DFT results

HISS predicts that interstitial H near the interface of GeO2 on Ge(111) (2.9 Å into the Ge from interface 1, bonded to 1 Ge at charge +1, bonded to 1 Ge at charge -1) (remark: one site in one model; shallow levels aren't counted; its depth differs with its charge) has an equilibrium trap charge state with E_F at E_v of Ge of 1 e and a stable charge state at the Ge CBM of -1 e.